Computed values

Si-Si cleavage reaction between F⁻(aq) and the Si(SiH₃)(OH)₂-SiH₃ cluster model of silicon, no extra explicit waters, [etchant] = 1 mol/L, by an associative mechanism; ωB97M-V/SMD//B3LYP-D4 (remark: this method missed its lab check; with so few waters the separated reactants lie too high, so the etchant seems too reactive); relative Gibbs energy of the post-reaction complex (25 °C, separated reactants as zero): -145.0 kJ/mol
clean Ta(110), C atom (in C14H17Ru; bonded to 2 C, and to 3 Ta of the surface) of reacted Ru(EtCp)2 (split into C14H17Ru (on Ta) and H (on Ta)), at a coverage of 0.81/nm²; PBEsol ΔSCF on r2SCAN+rVV10 geometries (remark: not checked against measurements; other products may be lower); core-level C 1s binding-energy shift (relative to C bonded to H, 2 C and Ru in gaseous Ru(EtCp)2, the higher in binding energy of 2 such, after adding the adsorbate-free surface's work function): -0.95 eV